Task: estimate the phonons alone in r2SCAN, at 300 K result for B2 ThTe.
Answer: electronic mean free path ℓ at T = 300 K calculated with r²SCAN 25.9 nm

Task: estimate the r2SCAN+rVV10 result for RbAuH2 (space group I4/mcm).
Answer: magnetization M 0.00 μB per atom